DFT results

| formula | case | theory | remark | theoretical median electronic gap at k = 0 including band tails [eV] |
|---|---|---|---|---|
| non-crystalline GeO2 | over 5 cells of 108 atoms | PBE0-D3(BJ) on r2SCAN+rVV10 geometries | a learned potential made the glass | 5.77 |